We ran PBEsol on r2SCAN+rVV10 geometries on a free-standing (111) slab of cubic (Fm-3m) HfO2 with 5 cation layers (2 H2O adsorbed on each surface per 44 Å² cell) (remark: not checked against measurements) and found that its energy of the crystal that it was cut from relative to the bulk monoclinic (P21/c) phase is 203.4 meV per cation.
When a free-standing (111) film of 2 cation layers cut from polar orthorhombic (Pca21) ZrO2 (polar axis c, with 4 × (O replaced by 2 F) on each face per 46 Å² cell, faces named by its polarization as cut) is calculated with r2SCAN on r2SCAN+rVV10 geometries (remark: not checked against measurements), the energy of the crystal that it was cut from relative to the bulk monoclinic (P21/c) phase is 50.0 meV per cation.
When a slab model of the tetragonal Hf0.5Zr0.5O2 (112) surface (P42/nmc, free-standing, 8 cation layers) (Miller indices referred to a 3.6 × 3.6 × 5.2 Å cell, alternating Hf and Zr planes, 3 HCl adsorbed per 37 Å² cell on each surface) is calculated with r2SCAN on r2SCAN+rVV10 geometries (remark: not checked against measurements), the energy of the crystal that it was cut from relative to the bulk monoclinic (P21/c) phase is 114.1 meV per cation.